DFT results

compound & symmetry & system & theory & remark & result & measured \\
\hline
CrMo$_{3}$S$_{4}$Se$_{4}$ & P3m1, no. 156 & Ta dopant on a Mo site (Ta$_\text{Mo}$) (next to 6 S), substitution level 1/9 & r2SCAN+rVV10 & doubtful & substitution energy E$_{sub}$ -1.30 eV & - \\
PW & P-6m2, no. 187 & - & GGA-PBEsol & - & electronic density of states near the Fermi level (within about 0.2 eV) 0.381 states/eV per atom; average electron speed at the Fermi level 6.848 10⁵ m/s & - \\
Co$_{2}$Fe$_{3}$Ni & Cmmm, no. 65 & (100) facet, 3.9 Å thick & GGA-PBE & - & electronic density of states near the Fermi level (within about 0.2 eV) 0.882 states/eV per atom; DOS spin polarization near E$_{F}$ -67.23 %; largest on-site spin moment 2.923 μ_B & - \\
La$_{4}$Mg$_{3}$Zn & Im-3m, no. 229 & neutral Mg monovacancy (V$_\text{Mg}$), 32-site supercell, all Δμ = 0 relative to the elemental phases & PET-OMat-S (machine-learned potential) & - & E$_{form}$ 0.98 eV & - \\
cubic Laves phase Al$_{2}$Ca & - & - & LAK & - & electronic density of states near the Fermi level (within about 0.4 eV) 0.470 states/eV per atom & - \\
SnGe3HfSiN8 & Pm & - & GGA-PBE & doubtful & hole conductivity effective mass (directional harmonic mean) 1.618 mₑ & - \\
lonsdaleite Si & - & (11-20) facet, 3.8 Å slab, dangling bonds saturated with H & HSE06@PBE & - & theoretical minimum direct band gap 3.943 eV & bulk Si (Fd-3m): smallest direct gap 3.4 eV (300 K) \\
rocksalt BrNa & Fm-3m, no. 225 & (110) facet, 8.5 Å thick & GGA-PBE & - & average distance from each atom to its closest neighbor 2.886 angstrom; geometric slab thickness excluding atomic radii 6.498 angstrom; shortest interatomic distance 2.861 angstrom & - \\
hexagonal Na$_{3}$Sb & P6$_{3}$/mmc, no. 194 & (0001) facet, 9.5 Å thick & r²SCAN & - & electron affinity χ 1.84 eV & Na3Sb (hexagonal, P63/mmc): electron affinity 2.5 eV (n-type photocathode) \\
Cd$_{2}$FN & R-3m, no. 166 & (11-20) facet, 3.5 Å thick & LDA & - & electronic density of states near the Fermi level (within about 0.2 eV) 0.359 states/eV per atom & - \\
wurtzite AlP & - & (10-10) facet, 16.7 Å thick & GGA-PBEsol & - & E$_{vac}$ − E$_{VBM}$ 5.69 eV & - \\
C$_{2}$NbTa & P4/mmm, no. 123 & Ti dopant on a Ta site (Ti$_\text{Ta}$), x_Ti = 25% & revPBE & - & electronic density of states near the Fermi level (within about 0.4 eV) 0.345 states/eV per atom & - \\